Q: What does SCAN give for an ultrathin sheet of WMoTe4?
A: The E_vac − E_CBM is 3.6 eV.

Task: estimate the DFT (LDA) result for an ultrathin sheet of WMoS4 (in-plane ε_xx = ε_yy = -2%).
Answer: E_vac − E_CBM 4.2 eV

Task: estimate the DFT-PBE result for an ultrathin sheet of tungsten disulfide (uniaxially strained in-plane by +3.2%, normal to a shortest lattice vector, remaining dimensions unchanged).
Answer: E_vac − E_CBM 4.1 eV

Q: What does DFT-HSE06 give for a sheet of Hf2TiSnS8 (+3.2% biaxial strain in its plane)?
A: The E_vac − E_CBM is 5.5 eV.

Q: What does DFT (LDA) give for a sheet of SnBiSbTe4?
A: The E_vac − E_CBM is 4.5 eV.

Task: estimate the DFT-PBE result for a sheet of MgSc2Se4.
Answer: E_vac − E_CBM 4.2 eV

Q: What does DFT-HSE06 give for a sheet of H2FeO2 (-1% biaxial strain in its plane)?
A: The E_vac − E_CBM is 1.1 eV.

Q: What does HSE06@PBE give for an ultrathin sheet of HfW2S3Se3 (in-plane ε_xx = ε_yy = +1.5%)?
A: The E_vac − E_CBM is 5.1 eV.

Q: What does r²SCAN+D3(BJ) give for an ultrathin sheet of bismuth telluride?
A: The E_vac − E_CBM is 4.3 eV.

Task: estimate the DFT-PBE result for an ultrathin sheet of In2GaAlSe6.
Answer: E_vac − E_CBM 4.2 eV

Task: estimate the DFT-PBE result for an ultrathin sheet of Pb2Si2S4TeSe3 (remark: doubtful).
Answer: E_vac − E_CBM 4.4 eV

Q: What does RPBE+D3 give for a sheet of KBiCl4?
A: The E_vac − E_CBM is 4.5 eV.

Q: What does DFT (LDA) give for an ultrathin sheet of SnPtSe4?
A: The E_vac − E_CBM is 4.9 eV.

Q: What does DFT-PBE give for a sheet of CdSn5O6 (remark: doubtful)?
A: The E_vac − E_CBM is 3.2 eV.

Task: estimate the DFT-PBEsol result for an ultrathin sheet of SnGeSb4Te8 (in-plane ε_xx = ε_yy = +4%).
Answer: E_vac − E_CBM 4.8 eV

Q: What does HSE06@PBE give for an ultrathin sheet of Sb2Se2Te (in-plane ε_xx = ε_yy = -0.8%) (remark: doubtful)?
A: The E_vac − E_CBM is 4.3 eV.

Task: estimate the DFT-PBE result for an ultrathin sheet of BiSbSe3 (in-plane ε_xx = ε_yy = +1.2%).
Answer: E_vac − E_CBM 5.2 eV

Q: What does PBEsol+D3(BJ) give for an ultrathin sheet of SnZnS2 (remark: doubtful)?
A: The E_vac − E_CBM is 4.4 eV.

Q: What does DFT-PBE give for an ultrathin sheet of gallium nitride?
A: The E_vac − E_CBM is 3.1 eV.

Q: What does DFT-PBE give for an ultrathin sheet of HfZrTiS6?
A: The E_vac − E_CBM is 5.5 eV.

Task: estimate the DFT (LDA) result for an ultrathin sheet of SnSSe (remark: doubtful).
Answer: E_vac − E_CBM 5.6 eV

Q: What does DFT-PBEsol give for an ultrathin sheet of ZrSSe?
A: The E_vac − E_CBM is 5.2 eV.

Q: What does HSE06@PBE give for a sheet of In2Ga2SSe3 (remark: doubtful)?
A: The E_vac − E_CBM is 3.9 eV.

Task: estimate the LAK result for a sheet of Hf4TiSe10 (+2% biaxial strain in its plane).
Answer: E_vac − E_CBM 5.3 eV

Task: estimate the SCAN result for a sheet of SnI2.
Answer: E_vac − E_CBM 3.7 eV

Q: What does DFT-r2SCAN give for an ultrathin sheet of Hf4ZrSe10?
A: The E_vac − E_CBM is 5.0 eV.

Q: What does DFT-PBEsol give for an ultrathin sheet of MnTiCl6?
A: The E_vac − E_CBM is 5.6 eV.

Q: What does DFT-PBEsol give for an ultrathin sheet of MoWS2Te2 (remark: doubtful)?
A: The E_vac − E_CBM is 3.3 eV.

Task: estimate the RPBE result for a sheet of CdMgCl4.
Answer: E_vac − E_CBM 3.8 eV

Q: What does DFT-r2SCAN give for an ultrathin sheet of BiSbTe3 (remark: doubtful)?
A: The E_vac − E_CBM is 4.4 eV.

Task: estimate the DFT-PBEsol result for an ultrathin sheet of HfSTe (in-plane ε_xx = ε_yy = +1.5%) (remark: doubtful).
Answer: E_vac − E_CBM 5.3 eV

Task: estimate the DFT (LDA) result for an ultrathin sheet of Ga2TeSe (uniaxially strained in-plane by +2%, normal to a shortest lattice vector) (remark: doubtful).
Answer: E_vac − E_CBM 4.7 eV